Computed values

| compound | symmetry | system | method | remark | result |
|---|---|---|---|---|---|
| InAlAsSb | Pmn21 | (110) surface, 11.2 Å film | HSE06 | - | calculated smallest direct gap 1.628 eV |
| LaPdCd | No. 189 | - | MGGAC | - | density of states within about 0.2 eV of the Fermi level 0.683 states/eV per atom |
| Zr₂ZnAl | No. 139 | - | r2SCAN | - | density of states within about 0.2 eV of the Fermi level 0.722 states/eV per atom; mean Fermi velocity 3.962 10⁵ m/s |
| Sc2Te3 | P-1 | Y substituting for Sc (site 2 of 5), 1 in 16 | r²SCAN+SOC | doubtful: it includes the strain energy of another functional's geometry | substitution energy -0.5 eV |
| TiCu3O4 | Cm | (010) surface, 4.4 Å film | r2SCAN | - | density of states within about 0.2 eV of the Fermi level 0.552 states/eV per atom |
| V3Pd4 | Cmmm | Zn substituting for Pd (15-fold site), 1 in 16 | r2SCAN | - | substitution energy -0.4 eV |
| MnCd15As32 | I222 | - | vdW-DF2 | - | largest spin moment on one atom 4.126 μB |
| Mg₅Rh₆Bi | No. 65 | (010) surface plane, film 19.8 angstroms in thickness | N12 | - | density of states within about 0.2 eV of the Fermi level 0.426 states/eV per atom |
| CaRu2Ga5 | C2/m | - | r2SCAN | - | lattice constant a 10.88 Å; lattice constant c 3.443 Å; density 7.056 g/cm³; mean distance to the nearest neighbour 2.575 Å; mean distance from Ca to its 20 nearest neighbours 3.465 Å |
| ScNiGe | No. 62 | (010) surface plane, film 6.1 angstroms in thickness | PBEsol | - | work function 4.3 eV |
| In₄Ga₄Se₇Te | No. 6 | Pb dopant on an In site (site 1 of 4), 1 in every 8 substituted | rVV10 | - | substitution energy 1.1 eV |
| Bi2SSeI2 | Pm | sheet, 1 layer | LDA | - | electron effective mass 0.25 m_e |
| MgIn₂As₂ | - | (101̄0)-oriented film, ~10 Å thick, indexed on the ordered crystal's axes, outermost In replaced by Ga | HSE06 | - | work function 5.3 eV |
| VP₂S₆ | No. 146 | nanosheet, 2-layer stack | HSE06+D3(BJ) | doubtful: differences from other cells or methods may come from unequal k-meshes, smearings or other settings | largest spin moment on one atom 1.152 μB |
| KAgC₂ | No. 123 | (110) surface plane, film 14.9 angstroms in thickness | WC | doubtful: it includes the strain energy of another functional's geometry | surface energy 0.1 J/m2 |
| Co₄Pt₆Ni₂Cu₃Au | No. 1 | - | MACE-MPA-0 (machine-learned potential) | - | shear modulus (Hill average) 71.62 GPa; Young's modulus (Hill average) 192.1 GPa; highest zone-centre vibration of the computed cell 241.8 cm⁻¹; energy of mixing from Co2Pt3NiCu2 and Co2Pt3NiAu2 in the C2/m structure 0.204 meV/atom; Poisson's ratio (Hill average) 0.341; longitudinal speed of sound in a polycrystal 4.513 km/s |
| Pd5In2Ge | Pbam | - | r2SCAN | - | lattice constant a 5.641 Å; lattice constant b 10.87 Å; lattice constant c 4.225 Å |
| Ba₃ZrTa₂O₉ | No. 123 | Cl dopant on an O site (site 2 of 4), 1 in every 18 substituted | r2SCAN | - | lattice constant a 4.137 Å; lattice constant c 12.79 Å; mean distance from the doped site to its 2 nearest neighbours 2.453 Å; change in volume per atom 3.595 % |
| ZnTiF₆ | No. 148 | (112̄0) surface plane, film 13.3 angstroms in thickness | PBEsol | - | surface energy 0.7 J/m2 |
| Pu | No. 70 | (010) surface plane, film 12.4 angstroms in thickness | MS-B86bl | - | work function 2.9 eV |
| CaYPt₂ | No. 123 | (110) surface plane, film 9.8 angstroms in thickness | vdW-DF-C09 | - | work function 2.7 eV |
| Tl₃OAt | No. 194 | - | SOGGA11 | - | calculated widest gap near the Fermi level 1.010 eV; calculated gap between filled and empty levels 1.010 eV |
| PtNi₃Si₂ | No. 99 | neutral Si vacancy (next to 8 Ni and 1 Pt), supercell size: 24 atoms | r2SCAN | - | density of states within about 0.4 eV of the Fermi level 0.458 states/eV per atom |
| NdTlMo₂O₈ | No. 126 | vanadium dopant on a Mo site, 1 in every 4 substituted | PBEsol | - | calculated widest gap near the Fermi level 0.403 eV |
| Bi₃AsSe₃ | No. 11 | (010) surface plane, film 6.3 angstroms in thickness | LDA | doubtful: it includes the strain energy of another functional's geometry | surface energy 0.7 J/m2 |
| La₇Ir₃ | No. 186 | neutral native Ir interstitial, supercell of 40 atoms, under iridium-rich conditions | PET-OMAD-S (machine-learned potential) | - | formation energy -0.5 eV |
| HfCoGe₂ | No. 129 | (101) surface plane, film 10.4 angstroms in thickness | HSE06 | - | density of states within about 0.2 eV of the Fermi level 0.371 states/eV per atom |
| NbSn₃S₈ | No. 10 | nanosheet, 1L | r²SCAN+D3(BJ) | doubtful: the cells may differ in a second way, such as a distortion that only some of them made, so their differences needn't come from the stated change | density of states within about 0.2 eV of the Fermi level 0.164 states/eV per atom |
| AgBr | - | (110) film, about 14 Å thick, with Na for the outermost Ag | PBEsol | - | mean distance to the nearest neighbour 2.813 Å; height between the outermost atoms 12.36 Å; distance from a replaced site to the nearest atom of the rest of the film 2.803 Å |
| Sc₂SbTe | No. 166 | Zr dopant on a Sc site, 1 in every 14 substituted | optB86b-vdW | doubtful: it includes the strain energy of another functional's geometry | substitution energy 1.1 eV |
| InAlS₂ | No. 5 | (100) surface plane, film 10.0 angstroms in thickness | PBEsol | - | surface energy 0.1 J/m2 |
| In₃Ga₃PAs₅ | No. 8 | Al dopant on a Ga site (site 2 of 3), 1 in every 9 substituted | HSE06 | - | substitution energy -0.3 eV |